Crystal; Symmetry; Functional; Remark; Net moment [μB/atom]
Na2 O3 Zn2; P43212; r2SCAN meta-GGA; -; 0.00
Ge1 Na2 Zn1; Cmcm; r2SCAN+rVV10; -; 0.00
TaW2; I4/mmm; r2SCAN meta-GGA; -; 0.00
ordered TiGe1.5Si0.5; Pmma; r2SCAN meta-GGA; -; 0.00
N1 Sc3 Se3; Pnma; HSE06 hybrid DFT; -; 0.00
MgZn2BeO4; I-42m; r2SCAN meta-GGA; -; 0.00
Ge2 Ni3 Zr1; C2/m; r2SCAN+rVV10; the magnetic order is undecided; 0.00
Ga4 O7 Sr1; C2/c; r2SCAN meta-GGA; -; 0.00
Co3 Ga2 Mn3; Pmmm; r2SCAN meta-GGA; -; 1.92
As1 S3 Te1; P21/m; r2SCAN+rVV10; -; 0.00
Ga2 Mg2 S3 Te2; P-3m1; r2SCAN+rVV10; -; 0.00
Bi2 Sr2 Te5; P-3m1; r2SCAN meta-GGA; -; 0.00
CaMg8Al4; I4/mmm; r2SCAN meta-GGA; -; 0.00
Cd2SnGeP4; I-4; r2SCANh; -; 0.00
double perovskite Sr2FeSbO6; P21/c; r2SCAN+U; -; 0.00
C2 La2 N4 O1; C2/c; HSE06 hybrid DFT; -; 0.00